compound, space group, case, functional, result
intermetallic Ti5Ru3, P4/mmm, "(1 1 0) surface, 8.6 Å slab", PBEsol, electronic density of states near the Fermi level (within about 0.2 eV) 0.741 states/eV per atom
AlBiS2 (aluminum bismuth sulfide), R-3m, "(11-20) surface, 8.7 Å slab", rev-vdW-DF2, workfunction 4.93 eV